Calculated properties

With DFT-HSE06, we obtain for the (100) surface of BaZn2Sb2 (P4/nmm) (7.6 Å film) a density of states within about 0.2 eV of the Fermi level of 0.419 states/eV per atom. Calculations on Ca2NiCuSn4 (Amm2) with DFT (LDA) yield a density of states within about 0.2 eV of the Fermi level of 0.385 states/eV per atom. Calculations on a (100) thin film of Al3ZnTi2 (thickness ≈ 8 Å, indices referred to the ordered cell) with DFT-HSE06 yield a density of states within about 0.2 eV of the Fermi level of 0.330 states/eV per atom. Calculations on Ti3Nb2C2N3 (I4/mmm) with DFT-PBEsol yield a density of states within about 0.2 eV of the Fermi level of 0.381 states/eV per atom, a shear modulus (Hill average) of 190.7 GPa, a Young's modulus (Hill average) of 472.6 GPa, an elastic constant C11 of 552.6 GPa, an elastic constant C12 of 231.5 GPa and an elastic constant C13 of 126.4 GPa. With DFT-PBEsol, we obtain for the rhombohedral Sc5C (11-20) surface (R-3m) (slab thickness = 8.1 Å) a density of states within about 0.2 eV of the Fermi level of 1.434 states/eV per atom. With r²SCAN+rVV10, we obtain for the monoclinic Ta2TiGe3Si3 (001) surface (C2) (slab thickness = 13.3 Å) a density of states within about 0.2 eV of the Fermi level of 0.561 states/eV per atom. Calculations on the orthorhombic IrZrSi (100) surface (Pnma) (slab thickness = 6.5 Å) with SCAN+rVV10 yield a density of states within about 0.2 eV of the Fermi level of 0.734 states/eV per atom. With DFT (LDA), we obtain for ZrInSeS (R3m) a density of states within about 0.2 eV of the Fermi level of 0.488 states/eV per atom and a mean Fermi velocity of 4.415 10⁵ m/s. Calculations on orthorhombic Zr3SiO (Cmcm) with optPBE-vdW yield a density of states within about 0.2 eV of the Fermi level of 0.369 states/eV per atom. With DFT-PBEsol, we obtain for the orthorhombic UAs2 (010) surface (Pnma) (slab thickness = 7.6 Å) a density of states within about 0.2 eV of the Fermi level of 2.081 states/eV per atom, a spin polarisation near the Fermi level of 97.02 % and a largest spin moment on one atom of 1.876 μB. With DFT-HSE06, we obtain for the tetragonal Sc2Y2Ge2N (100) surface (I4/mmm) (slab thickness = 8.5 Å) a density of states within about 0.2 eV of the Fermi level of 0.410 states/eV per atom. With DFT-HSE06, we obtain for the trigonal Pd6La2B (0001) surface (P-3m1) (slab thickness = 5.3 Å) a density of states within about 0.2 eV of the Fermi level of 0.295 states/eV per atom. Calculations on the monoclinic Sn4NiPd (010) surface (P2_1/c) (slab thickness = 7.0 Å) with DFT-HSE06 (remark: doubtful: the cells may differ in a second way, such as a distortion that only some of them made, so their differences needn't come from the stated change) yield a density of states within about 0.2 eV of the Fermi level of 0.200 states/eV per atom. Calculations on rhombohedral Pd4Sc2LaMg (R-3m) with DFT-HSE06 yield a density of states within about 0.2 eV of the Fermi level of 0.574 states/eV per atom. Calculations on the (0001) surface of Ta4Mo (R-3m) (9.4 Å film) with MS0 yield a density of states within about 0.2 eV of the Fermi level of 1.204 states/eV per atom. Calculations on the (010) surface of Hf6CN5 (Cmmm) (13.6 Å film) with DFT-HSE06 yield a density of states within about 0.2 eV of the Fermi level of 0.224 states/eV per atom.